Calculations on CHCHCHCCH* dissociation to CHCCHCHC* + H* at the (101̄1) surface of ruthenium with r2SCAN+rVV10//rev-vdW-DF2 (remark: the same calculation in rev-vdW-DF2 missed its lab check) yield an activation barrier relative to the adsorbed reactant of 0.38 eV.

With rev-vdW-DF2, we obtain for the reaction cyclo[C(CHCH)CHCHCHCH]* → cyclo[C(CCH)CHCHCHCH]* + H* on Mo(110) (remark: this method missed its lab check) an activation barrier relative to the adsorbed reactant of 0.58 eV.

Calculations on the reaction Mo(NH2)F4* → Mo(NH)F4* + H* on Mo/N-terminated β-Mo2N(001) with r2SCAN+rVV10//rev-vdW-DF2 (remark: the same calculation in rev-vdW-DF2 missed its lab check; may include the slab's own magnetism) yield an activation barrier relative to the adsorbed reactant of 1.59 eV.

Calculations on the reaction Co(tmeda)Cl* → CoCl* + tmeda* on Si-terminated CoSi2(111) (tmeda: tetramethylethylenediamine) with rev-vdW-DF2 (remark: this method missed its lab check; only an estimate, as no saddle converged) yield an activation barrier relative to the adsorbed reactant of 0.24 eV.

With optB88-vdW//rev-vdW-DF2, we obtain for N(CH₃)₂ detachment on Al/Ir-terminated IrAl(110) (Al(N(CH₃)₂)(acac) → Al(acac) + N(CH₃)₂, all species adsorbed) (acac: acetylacetonate) (remark: the same calculation in rev-vdW-DF2 missed its lab check) an activation barrier relative to the adsorbed reactant of 1.24 eV.

With r2SCAN+rVV10//rev-vdW-DF2, we obtain for SiH₂Cl* dissociation to SiHCl* + H* on the CoSi(100) surface exposing both Co and Si (remark: the same calculation in rev-vdW-DF2 missed its lab check; the slab's lower magnetic state isn't used; the top lies below the separated reactants or products) an activation barrier relative to the adsorbed reactant of 0.20 eV.

With optB88-vdW//rev-vdW-DF2, we obtain for Ti(NH₂)Cl₂* dissociation to Ti(NH)Cl₂* + H* on the TiN(100) surface exposing both N and Ti (remark: the same calculation in rev-vdW-DF2 missed its lab check) an activation barrier relative to the adsorbed reactant of 1.01 eV.

Calculations on the reaction SiH3F* → SiH3* + F* on Si-terminated NiSi2(111) with optB88-vdW//rev-vdW-DF2 (remark: the same calculation in rev-vdW-DF2 missed its lab check) yield an activation barrier relative to the adsorbed reactant of 0.95 eV and a saddle-point energy with respect to the gaseous reactant of 0.66 eV.

With RPBE//rev-vdW-DF2, we obtain for the reaction Al(Me-amd)(CH3)2* → Al(CH3)2* + Me-amd* on Al/Co-terminated CoAl(110) (Me-amd: N,N'-dimethylacetamidinate) (remark: a bond is so stretched that an adsorbate may be little more than its pieces; the barrier may be far too high, as the path may not begin at the reactant's lowest pose) an activation barrier relative to the adsorbed reactant of 0.55 eV.

Calculations on the reaction Cu(iPr-amd)* → Cu(CH3CH(CH2)NC(CH3)NCH(CH3)CH3)* + H* on Al-terminated θ-CuAl2(001) precovered with 3.8 CH3 per nm² (1.83 nm² cell, iPr-amd: N,N'-diisopropylacetamidinate) with rev-vdW-DF2 (remark: this method missed its lab check on clean surfaces' barriers; the surface itself rearranges; the layer rearranges into a lower form than its reference; the search may have missed a lower arrangement of the layer) yield an activation barrier relative to the adsorbed reactant of 1.78 eV.

With RPBE//rev-vdW-DF2, we obtain for CH₃C(CH₂)NCCHN_ad → CH₂C(CH₂)NCCHN_ad + H_ad on δ-Ni₂Si (100) (Ni-terminated, axes b < a < c) an activation barrier relative to the adsorbed reactant of 0.86 eV.

With optB88-vdW//rev-vdW-DF2, we obtain for the reaction Si(CH3)(OC(CH3)(CHC(CH3)(O)))* → acac* + SiCH3* on Co(0001) (acac: acetylacetonate) (remark: the same calculation in rev-vdW-DF2 missed its lab check) an activation barrier relative to the adsorbed reactant of 0.58 eV.

With RPBE//rev-vdW-DF2, we obtain for the reaction AlH2(N(CH3)3)* → AlH2* + N(CH3)3* on Al-terminated RuAl(100) (remark: the barrier may be too low, as DFT didn't follow the whole path) an activation barrier relative to the adsorbed reactant of 0.65 eV.

Calculations on CH₂CH* → CH₂* + CH* on Si-terminated tetragonal MoSi₂(112) with RPBE//rev-vdW-DF2 (remark: the surface itself rearranges) yield an activation barrier relative to the adsorbed reactant of 0.99 eV.

With RPBE//rev-vdW-DF2, we obtain for TiI4* dissociation to TiI3* and I* on C54-phase TiSi2(131) with mixed Si/Ti termination (indexed with a < b < c) (remark: the saddle has no imaginary mode on a rigid slab; it probably has a faster way to split) an activation barrier relative to the adsorbed reactant of 0.00 eV and a saddle-point energy with respect to the gaseous reactant of -1.98 eV.

With optB88-vdW//rev-vdW-DF2, we obtain for the reaction CH2CH2I* → CH2CHI* + H* on Ni(111) (remark: the same calculation in rev-vdW-DF2 missed its lab check; the path may rise further; only an estimate, as no saddle converged; a reactant or product has no intact minimum; further bonds break past the saddle) an activation barrier relative to the adsorbed reactant of 0.04 eV.